Simulation summary

Q: What does DFT (r2SCAN) give for H interstitial near the Ge(110) interface with GeO₂ (host a-GeO₂, depth from interface 2: 1.8 Å, bonded neighbors: 1 O at q = +1, 1 O at q = -1) (remark: one site in one model; one charge is only metastable; the H stays a proton, with its electrons on the stack's own atoms; the same calculation in HSE06 missed its lab check)?
A: The transition level above valence band of Ge (0/-1) is 0.32 eV.